DFT results

According to PBEsol at r2SCAN's lattice, the C_Si-Cl_i complex in diamond cubic Si (charge +1, C1 symmetry, local vibrational mode: the 3rd highest of 3) has a harmonic frequency calculated in the 64-atom host supercell with one k-point of 584 cm^-1.
According to RPBE at r2SCAN's lattice, the C_O-Li_i complex in α-quartz SiO2 (P3221, No. 154) (charge 0, C1 symmetry, local vibrational mode: the highest of 2 found about its light atoms, in a phonon gap) (remark: its lab check passed, but had no case like this; further local modes may be missing) has a harmonic vibrational wavenumber of 956 cm^-1.
According to RPBE at r2SCAN's lattice, Fe on Ga's site next to interstitial N in wurtzite GaN (P63mc) (charge -1, Cs symmetry, local vibrational mode: the 2nd highest of 3) (remark: may lie within the host's longitudinal optical band) has a harmonic vibrational wavenumber of 752 cm^-1.
According to ωB97X-D3(BJ), gaseous GaBr2⁺ (singlet, cation of: gallium dibromide) has a harmonic frequency 1 of 4 (lowest to highest) of 88 cm^-1, a harmonic frequency 2 of 4 (lowest to highest) of 92 cm^-1, a harmonic frequency 3 of 4 (lowest to highest) of 266 cm^-1 and a harmonic frequency 4 of 4 (lowest to highest) of 486 cm^-1.
According to HSE06 at r2SCAN's lattice, the Sn_Hf-N_i complex in monoclinic HfO2 (charge -1, at a 3-fold site of O, C1 symmetry, local vibrational mode: the only one, mainly a stretch of O-N) (remark: its lab check passed, but had no case like this) has a harmonic vibrational wavenumber of 1030 cm^-1.
At the r2SCAN+rVV10 level, the band of the Si-C stretch of CH3 bonded to Si (mixed with the skeletal bend at Si bonded to C and three N; rock of CH3 bonded to Si; the lower in wavenumber of 2 such; one mode per cell) at the reacting site after the step N-H* + SiMe2(NMe2)2 → N-SiMe(NMe2)2* + CH4 on β-phase Si3N4 (0001) surface with areal densities of 6.0 NH2/nm² and 6.0 NH/nm² (1.5 nm² cell) (remark: such values missed their lab check in r2SCAN+rVV10; the product may have lower forms) shows an ω_harm of 711 cm^-1.
At the ωB97X-D3(BJ) level, gaseous TaOF2⁺ (singlet, cation of: difluorooxotantalum) shows a harmonic frequency 1 of 6 (lowest to highest) of 162 cm^-1, a harmonic frequency 2 of 6 (lowest to highest) of 242 cm^-1, a harmonic frequency 3 of 6 (lowest to highest) of 287 cm^-1, a harmonic frequency 4 of 6 (lowest to highest) of 760 cm^-1, a harmonic frequency 5 of 6 (lowest to highest) of 772 cm^-1 and a harmonic frequency 6 of 6 (lowest to highest) of 1114 cm^-1.
At the PBEsol at r2SCAN's lattice level, Si on C's site next to interstitial C in 4H-SiC (P63mc) (4H polytype, charge 0, C1 symmetry, local vibrational mode: the 2nd highest of 3) (remark: may lie within the host's longitudinal optical band) shows a harmonic vibrational wavenumber of 979 cm^-1.
At the HSE06 at r2SCAN's lattice level, the Sr_Zr-H_i complex in monoclinic ZrO2 (charge -1, C1 symmetry, local vibrational mode: the highest of 2, mainly a stretch of O-H) (remark: the structure may be metastable in r2SCAN; rough, as the stretch pulls hard on its neighbours) shows a harmonic vibrational wavenumber of 3554 cm^-1.
At the r²SCAN level, the C_Al-H_i complex in corundum (Al2O3) (charge 0, C3 symmetry, local vibrational mode: the 4th highest of 4, 2-fold degenerate) (remark: its lab check passed, but had no case like this) shows a harmonic vibrational wavenumber of 956 cm^-1 and a harmonic frequency with ¹³C substituted for ¹²C at the defect C atom of 934 cm^-1.
At the PBEsol at r2SCAN's lattice level, interstitial H in zinc-blende AlAs (F-43m) (charge -1, C2v symmetry, local vibrational mode: the 3rd highest of 4, a bend or wag of H across its bonds to Al and Al) (remark: the cell may be too small) shows a harmonic frequency calculated in the 64-atom host supercell with one k-point of 747 cm^-1.
According to RPBE at r2SCAN's lattice, interstitial H next to interstitial H in C (Fd-3m) (charge 0, C3v symmetry, local vibrational mode: the 2nd highest of 3, shared by the defect's H and H) has a harmonic vibrational wavenumber of 3562 cm^-1.